Simulation summary

Within rev-vdW-DF2, RhF2 adsorbed on the Cl-precovered (3.0 nm⁻²), Al/Rh-terminated RhAl(110) surface (slab cell with a surface area of 1.01 nm²) (remark: this method missed its lab check on clean surfaces) is found to have a formation energy (against Rh(s), HF(g) and H2(g)) of -0.27 eV and a change in adsorption energy from the clean surface (positive if weaker) of -0.03 eV.
interstitial O near the orthorhombic HfO2(100)/amorphous SiO2 interface (5.6 Å into the orthorhombic HfO2 from interface 2, bonded to 3 Hf + 1 O at charge 0, bonded to 3 Hf at charge -2, Fermi level at the VBM of orthorhombic HfO2, against O2 molecules) was studied in HSE06 (remark: one site in one model; not checked against measurements), where its formation energy (charge 0) equals 1.71 eV, its formation energy (charge -1) equals 4.61 eV and its formation energy (charge -2) equals 6.44 eV.
HCO adsorbed on the Mo(321) surface with 1.8 preadsorbed acetylacetonate ligands per nm² (1.67 nm² cell, acac: acetylacetonate) was studied in RPBE//rev-vdW-DF2 (remark: the same calculation in rev-vdW-DF2 missed its lab check on clean surfaces; the layer has a lower arrangement that the search missed), where its formation energy (against CH4(g), H2O(g) and H2(g)) equals 1.02 eV.
Al(CH3)Cp adsorbed on Al-terminated NiAl(100) was studied in rev-vdW-DF2 (remark: this method missed its lab check; an adsorbate's ring lies on the surface, and has nearly left its metal), where its formation energy (against Al(s), CH4(g) and H2(g)) equals 4.30 eV.
Si on Hf's site near the interface of HfO2 on Si(001) (2.4 Å into the amorphous HfO2 from interface 2, the lower (001) face of Si against HfO2, at a site bonded to 7 O, Fermi level at the VBM of Si, against Si and hcp Hf) was studied in r²SCAN (remark: one site in one model; not checked against measurements), where its formation energy (charge 0) equals 3.38 eV.
Rh(C2H4)2Cp adsorbed on Rh(211) precovered with 7.9 O per nm² (slab cell with a surface area of 1.78 nm²) was studied in rev-vdW-DF2 (remark: this method missed its lab check on clean surfaces), where its formation energy (against Rh(C2H4)2Cp(g)) equals -1.04 eV and its change in adsorption energy from the clean surface (positive if weaker) equals 1.93 eV.
SiCl2N(C(CH3)(NCH3))(CH3) adsorbed on Co/Si-terminated CoSi2(110) was studied in optB88-vdW//rev-vdW-DF2 (remark: the same calculation in rev-vdW-DF2 missed its lab check), where its formation energy (against CH4(g), NH3(g), SiH4(g), HCl(g) and H2(g)) equals 0.22 eV.
Within DD-PBE0, oxygen interstitial (O_i) in a-In-Ga-Zn-O with In:Ga:Zn = 10:1:1 (site hosting a peroxo group at defect charge 0, each O bound to two In (2.17, 2.21 Å for one and 2.16, 2.24 Å for the other), Fermi level at the bottom of the conduction band, with respect to 1/2 O2) (remark: a learned potential made the glass; not checked against measurements, and a related check on crystals missed; one site in one model; includes a lasting rearrangement of the glass) is found to have a formation energy (charge 0) of 0.49 eV.
Within r²SCAN, a near-interface carbon interstitial in SiO2/4H-SiC(1-100) (1.0 Å into the amorphous SiO2 from interface 1, bonded to 1 C + 1 O at charge +2, bonded to 1 O at charge -2, Fermi level at the VBM of 4H-SiC, against graphite) (remark: one site in one model; includes a wider rearrangement of the stack; not checked against measurements) is found to have a formation energy (charge +2) of 0.49 eV.
Within r²SCAN+rVV10//rev-vdW-DF2, cyclo[CH(Si)CHCHCHCH] on NiSi(010), terminated by both Ni and Si, axes b < a < c (remark: the same calculation in rev-vdW-DF2 missed its lab check) is found to have a formation energy (against SiH4(g), CH4(g) and H2(g)) of 4.46 eV.
the RuH(PF3)2 adsorbate on the Al/Ru-terminated RuAl(110) facet was studied in RPBE//rev-vdW-DF2 (remark: the same calculation in rev-vdW-DF2 missed its lab check; some starts fell apart, so it may be short-lived), where its formation energy (against Ru(s), HF(g), PH3(g) and H2(g)) equals -3.10 eV.
atomic O on CH2CHCH2-precovered Ru(0001) (2.9 CH2CHCH2/nm²) (slab cell with a surface area of 1.02 nm²) was studied in optB88-vdW//rev-vdW-DF2 (remark: the same calculation in rev-vdW-DF2 missed its lab check on clean surfaces), where its formation energy (against H2O(g) and H2(g)) equals -0.78 eV and its change in adsorption energy from the clean surface (positive if weaker) equals -0.10 eV.